Simulation summary

amorphous InGaZnO4 (cooled at 3 K/ps), In atom (bonded to 5 O; 2.78 Å from the defect) at an O vacancy (charge +2; the missing O was bonded to 2 In, 1 Ga and 1 Zn; nearest metals Zn at 2.0 Å, In at 2.4 Å, Ga at 2.6 Å, In at 2.8 Å and Zn at 3.2 Å) | LAK on r2SCAN geometries (remark: such values missed their lab check, which had only other elements; a learned potential made the glass; the sign means little, as η is near 1) | ¹¹⁵In C_Q -252 MHz
α-quartz SiO2 [P3221], C on Si's site next to interstitial Cu, charge 0, spin 1/2, about C2 symmetry, nucleus: Si with 4 O at 1.58 to 1.63 Å, 3.09 Å from the atom with the most spin, mean of 2 alike | HSE06 (remark: the isotropic part lacks core polarization) | isotropic ²⁹Si hyperfine parameter A_iso 0.41 MHz | A_dip(²⁹Si) (A∥ = A_iso + 2A_dip) -0.85 MHz